DFT results

## rutile (titanium dioxide), Os$_{Ti}$, charge -1, spin 1/2, about C2h symmetry, nucleus: Ti with 6 O at 1.87 to 2.05 Å, 2.84 Å from the atom with the most spin, mean of 2 alike
r²SCAN on HSE06 geometries results
remark: not checked against measurements
⁴⁷Ti quadrupolar coupling constant: 11.7 MHz